Computed values

compound, symmetry, case, method, remark, result
Zr3P, I-4, -, DFT-r2SCAN, -, ρ_calc 6.37 g/cc; signed distance to the hull of all other phases (positive above) 27 meV atom⁻¹; cohesive energy 6.03 eV/atom; density of states at the Fermi level 0.57 per eV per atom
PbCu2O4, I41/a, -, DFT-PBE, -, heat of formation -0.68 eV/atom
lithium metavanadate (LiVO3), R3c, -, DFT-r2SCAN, -, heat of formation -2.50 eV/atom
NiTi2N3, P-3m1, -, "the learned potential PET-OMATPES, at its own relaxed structure and not DFT's", -, MLIP-relaxed volume 9.37 A^3/atom; MLFF-predicted E_form after MLFF relaxation -1.191 eV/atom; machine-learned force field energy above the hull of competing phases at MLFF-optimised geometries 94 meV atom⁻¹
tephroite (manganese orthosilicate), -, "double counting: following, kelvin: 600", "PBEsol+DMFT at 600 K, paramagnetic", -, paramagnetic DFT+DMFT gap 4.1 eV; maximum persistent local magnetic moment along one axis in the paramagnetic state (DMFT) 4.9 Bohr magnetons; largest unscreened (instantaneous) local moment along one axis within DMFT 4.88 Bohr magnetons
CsNiGaF6, Imma, -, r²SCAN+U, -, ρ_calc 4.61 g/cc; signed distance to the hull of all other phases (positive above) -28 meV atom⁻¹
Rb2KAlF6, Fm-3m, -, DFT-r2SCAN, -, heat of formation -3.44 eV/atom
Rb2CdO2, Pbcn, -, DFT-HSE06, -, net magnetization 0.00 μB/atom
KH3CO, P21/m, -, DFT-r2SCAN, -, computed electronic band gap 4.00 eV
thulium hydroxide (Tm(OH)3), Cc, -, DFT-HSE06, 4f levels left out, computed direct gap Eg^dir 6.86 eV
Rb3(OH)3·2H2O, Pm, -, r²SCAN+rVV10, -, signed distance to the hull of all other phases (positive above) 11 meV atom⁻¹
AuTl2, I4/mcm, -, DFT-r2SCAN, -, bulk modulus B 46 GPa